| Compound | System | Functional | Equilibrium length of the newly formed I-In bond in the optimized product structure [angstrom] |
|---|---|---|---|
| fluorinated bixbyite In2O3(111), with 3.4 F per nm² | ligand transfer F* + HI → I* + HF, which hands I to a top In atom (originally bonded to 3 O and 3 F), 1.78 nm² cell | r2SCAN+rVV10 | 2.95 |